DFT results

Compound & Symmetry & System & Functional & Remark & Result \\
\hline
monoclinic Y₄B (yttrium boride) & P2/m, no. 10 & - & r2SCAN meta-GGA & - & ΔEf -0.1 eV per atom \\
orthorhombic Ti₄Cr₂Sn₂Ge₃ (titanium chromium tin germanide) & Ibam, no. 72 & - & r2SCAN meta-GGA & - & highest magnetic moment on any atom 2.76 Bohr magnetons; magnetization 0.00 T; absolute DOS spin polarization at EF 0.00 %; energy advantage of parallel spin alignment over the best alternative arrangement -146 meV per magnetic atom \\
HgMnS2 & R3m & transition: Néel & HSE06 fit to orders & - & Curie-Weiss temperature from HSE06 energy mapping -345 K \\
monoclinic SrCa₂LaMnFeNb₂O₁₂ & Cc, no. 9 & - & r²SCANh & - & calculated bandgap 1.7 eV \\
monoclinic SrRu₂Si (strontium ruthenium silicide) & P2₁/m, no. 11 & - & r2SCAN meta-GGA & - & average volume per atom 23 Å³ per atom \\
Ag2OF & Pbam & - & PET-MAD, harmonic, on a structure that the potential relaxed and DFT didn't & - & lowest zone-center optical phonon frequency (MLIP, imaginary shown as negative) -6 1/cm; highest zone-centre mode wavenumber from an ML force field neglecting LO/TO splitting 516 1/cm; lowest cell-doubling zone-boundary phonon frequency (MLIP, imaginary modes shown as negative) -43 1/cm; most negative phonon frequency (MLIP, 0 if no imaginary modes) -43 1/cm; maximum phonon frequency (machine-learning potential) 528 1/cm \\
hexagonal intermetallic ScSn₃Bi₅ & P-6m2, no. 187 & - & r²SCAN+rVV10 & - & ΔEf 0.0 eV per atom \\
orthorhombic Mn₂VS₃ (manganese vanadium sulfide) & Pbcm, no. 57 & - & r²SCAN+rVV10 & - & highest magnetic moment on any atom 4.20 Bohr magnetons; magnetization 0.00 T; energy advantage of parallel spin alignment over the best alternative arrangement -267 meV per magnetic atom \\
trigonal intermetallic Ti₄Co₃Pd₉ & P-3m1, no. 164 & - & r2SCAN meta-GGA & - & K0 189 GPa \\
trigonal PdIn₂SiSe₆ & P3₁, no. 144 & - & r²SCAN+rVV10 & - & calculated density 5.21 g cm⁻³; energy relative to the most stable decomposition products 91 meV per atom; cohesive energy 3.55 eV per atom \\
hexagonal ScFeGe (scandium iron germanide) & P-62m, no. 189 & (21-30) facet & r2SCAN meta-GGA & - & surface energy per unit area 1.7 J m⁻² \\
trigonal Ni₆V₂O₁₁ (nickel vanadium oxide) & P-3, no. 147 & - & r²SCAN+U & - & K0 45 GPa \\
tetragonal intermetallic Mn₃Ni & I4/mmm, no. 139 & - & r2SCAN meta-GGA & - & average volume per atom 13 Å³ per atom \\
Pd6Sn2Ge & P-6 & - & r2SCAN meta-GGA & the crystal is unstable & negative of the reaction energy (−ΔEr) with solid S 0.54 eV per S atom \\
monoclinic Ca₃Ga₃As₄ (calcium gallium arsenide) & C2/m, no. 12 & - & r2SCAN meta-GGA & - & average volume per atom 24 Å³ per atom \\
Mg7Mo2O10 & C2 & - & r²SCAN+U & - & calculated density 4.43 g cm⁻³; energy relative to the most stable decomposition products 117 meV per atom \\
orthorhombic Ag₂InAs (silver indium arsenide) & Pmm2, no. 25 & - & r²SCAN+rVV10 & - & calculated density 7.36 g cm⁻³; energy relative to the most stable decomposition products 143 meV per atom; cohesive energy 3.05 eV per atom; density of states at the Fermi level 0.35 per eV per atom \\
monoclinic ErH₂(BH₄) & P2₁/c, no. 14 & spin-unpolarized & r²SCAN+rVV10 & - & average volume per atom 8 Å³ per atom \\
triclinic Sc₃WO₆ (scandium tungsten oxide) & P-1, no. 2 & - & HSE06 hybrid DFT & - & average volume per atom 11 Å³ per atom \\
CaSnN2 & I-42d & - & the relaxation of a second structure type (r²SCAN+rVV10) & - & DFT band gap change on transformation to the α-NaFeO₂-type structure 0.53 eV; volumetric change ΔV/V on adopting the α-NaFeO₂ structure type -16.5 % \\
monoclinic ScCoNi₃As₄ (scandium cobalt nickel arsenide) & P2₁/m, no. 11 & - & r²SCAN+rVV10 & - & calculated density 7.36 g cm⁻³; energy relative to the most stable decomposition products 91 meV per atom; cohesive energy 4.52 eV per atom; density of states at the Fermi level 0.45 per eV per atom \\
NaAgCuAuS2 & P2/c & - & HSE06 hybrid DFT & - & average volume per atom 20 Å³ per atom \\
monoclinic BiSc₂Se₅ (bismuth scandium selenide) & C2/m, no. 12 & - & r²SCAN+rVV10 & - & calculated lowest direct bandgap 1.70 eV \\
orthorhombic CrFe₂P₃ (chromium iron phosphide) & Pnma, no. 62 & (010) facet & r2SCAN meta-GGA & - & surface energy per unit area 1.5 J m⁻² \\